When cubic Au$_{4}$MgSc$_{3}$ in Im$\bar{3}$m, cubic is calculated with r²SCAN+rVV10, the magnetization M is 0.00 μB per atom.

We ran r²SCAN on a (001) slab of orthorhombic In$_{3}$Cd$_{3}$Sc$_{2}$ in Pmmm, orthorhombic and found that its surface energy γ is 1.10 J m⁻².